Calculated properties

## MgO3Si ilmenite, beryllium on the silicon site, 1 in 14
r2SCAN+D3(BJ) results
total spin magnetic moment of the cell: 2 μ_B
highest spin magnetic moment among all atomic sites: 0.485 μ_B

## AgGe2As3 (space group Cc), Si substituting for As (site 1 of 3), 1 in 18
r2SCAN results
lattice constant a: 7.019 Å
cell length b: 12.30 Å
c lattice constant: 6.959 Å
mean distance between the dopant and its 4 nearest neighbours: 2.412 Å
atomic volume change ΔΩ/Ω_0: -0.582 %

## HfInPd (space group P31m), lead on the indium site, 1 in 9
HSE06 results
mean density of states in a window of roughly ±0.4 eV centred on E_F: 0.358 states/eV per atom

## rhombohedral F3Sc (space group R-3c), neutral scandium-site vacancy, 32-atom cell
PBEsol results
total spin magnetic moment of the cell: 3 μ_B
highest spin magnetic moment among all atomic sites: 0.878 μ_B

## PtRu (space group P-6m2), (11-20)-oriented surface, 4.1 Å film
PBEsol results
specific surface energy: 2.7 J/m2

## La2PSb2Sc2 (space group I4/mmm), (1 0 0)-oriented surface, 4.8 Å film
PBEsol results
specific surface energy: 0.8 J/m2

## BaSrPt2Pb6 (space group Amm2)
SCAN results
mean density of states in a window of roughly ±0.4 eV centred on E_F: 0.379 states/eV per atom

## AgBiSr (space group P4/nmm), (0 0 1)-oriented surface, 7.5 Å film
HSE03 results
remark: doubtful: the gap is so narrow that the bands may be crossed or inverted
calculated lowest direct bandgap: 0.036 eV

## CsO3RbSn2 (space group R-3m), neutral tin-site vacancy, 28-atom cell
DD-r2SCANH results
remark: doubtful: a hybrid seldom loses a moment, so this one has probably kept a false state from its start
calculated maximum gap around the Fermi energy: 2.486 eV
total spin magnetic moment of the cell: 0.000 μ_B
highest spin magnetic moment among all atomic sites: 0.000 μ_B

## ordered GaP0.375As0.625 (space group R3m)
r2SCAN results
lattice constant a: 3.950 Å
c lattice constant: 77.40 Å

## Sc2SiZn3 (space group Fmmm), neutral scandium-site vacancy (next to 2 Sc, 2 Si and 10 Zn), 36-atom cell
HISS results
mean density of states in a window of roughly ±0.4 eV centred on E_F: 0.394 states/eV per atom

## La2Sc, (110) film, about 10 Å thick
HISS results
workfunction: 2.8 eV

## CoCu3Pt3 (space group R3m)
PBEsol results
lowest zone-centre optic mode frequency (negative when imaginary): 34.71 cm⁻¹

## CeCo2Ge2 (space group I4/mmm)
PBEsol+SOC results
magnetic moment per atom: 0.2 μB/atom

## HfPd2Sr (space group P4/mmm), (1 1 0)-oriented surface, 9.6 Å film
MACE-MPA-0 (machine-learned potential) results
specific surface energy: 0.7 J/m2

## Fe2Mo (space group P63/mmc)
HSEsol results
calculated bandgap: 0.0 eV

## BaCo6As4 (space group I4/mmm)
PBEsol results
mean density of states in a window of roughly ±0.4 eV centred on E_F: 0.685 states/eV per atom
Voigt–Reuss–Hill shear modulus: 65.19 GPa
VRH Young's modulus: 166.3 GPa
stiffness matrix element C11: 224.0 GPa
stiffness matrix element C12: 92.41 GPa
stiffness matrix element C13: 85.26 GPa

## Pd12InSb3 (space group P4/mmm)
rev-vdW-DF2 results
mean density of states in a window of roughly ±0.4 eV centred on E_F: 0.475 states/eV per atom

## orthorhombic BaS3V, (1 1 0)-oriented surface, 5.7 Å film
HISS results
remark: doubtful
calculated bandgap: 0.8 eV

## EuFCl (space group P4/nmm)
PBEsol results
volume: 19 Å3/atom

## Ag4Ga3InLa2 (space group P-4m2), neutral gallium-site vacancy (4-fold site), 30-atom cell
HSE06 results
mean density of states in a window of roughly ±0.4 eV centred on E_F: 0.517 states/eV per atom

## CuScY (space group I4mm)
HSE06 results
mean density of states in a window of roughly ±0.2 eV centred on E_F: 0.707 states/eV per atom
mean magnitude of the group velocity on the Fermi surface: 3.035 10⁵ m/s

## Ag3CsSe2 (space group C2/m), (1 0 0)-oriented surface, 22.8 Å film
HSE06 results
calculated bandgap: 0.9 eV

## SbSi2Te3Y6 (space group P-1), neutral yttrium-site vacancy (next to 3 Si and 3 Te), 36-atom cell, from the pure elements
HSE06 results
remark: doubtful: it includes the strain energy of another functional's geometry
formation energy E_f: 4.6 eV

## AgO5Se2 (space group P-1), neutral selenium-site vacancy (site 2 of 2), 32-atom cell, from the pure elements
HSE06+D3(BJ) results
remark: doubtful: it includes the strain energy of another functional's geometry
formation energy E_f: 3.5 eV

## OZn (space group Pnma), (0 0 1)-oriented surface, 7.8 Å film
r2SCAN results
electron affinity χ: 3.7 eV
expt.: OZn (P63mc): electron affinity = 4.35 eV (approximate)

## As3Pd2Sr3 (space group Cmcm)
PET-MAD-S 1.6 (machine-learned potential) results
enthalpy of formation: -1.1 eV per atom

## Mn8Ga3Ge (space group Amm2)
PBEsol+DMFT results
largest long-lived d-shell local moment in the paramagnetic state: 3.508 μ_B
instantaneous d-shell moment (maximum over sites): 3.662 μ_B

## CZr2 (space group P-3m1), titanium on the zirconium site, 12.5% Ti
r2SCAN results
mean density of states in a window of roughly ±0.4 eV centred on E_F: 0.750 states/eV per atom

## BaCu2Sb2Se6 (space group P-1), bromine on the selenium site (next to 1 Cu and 2 Sb), 1 in 18
optPBE-vdW results
remark: doubtful: it includes the strain energy of another functional's geometry
energy of substitution: -0.7 eV

## Sn2PtSe6 (space group P-31m), P substituting for Se, 1 in 18
B3LYP results
calculated gap between the highest occupied and lowest unoccupied levels: 0.982 eV
total spin magnetic moment of the cell: 1 μ_B
highest spin magnetic moment among all atomic sites: 0.271 μ_B

## AsCuO4 (space group I41md), (1 1 0)-oriented surface, 9.0 Å film
r2SCAN results
average nearest-neighbor distance ⟨d_NN⟩: 1.803 Å
slab thickness d between the centres of the outermost atoms: 8.625 Å
minimum distance between any two atoms: 1.732 Å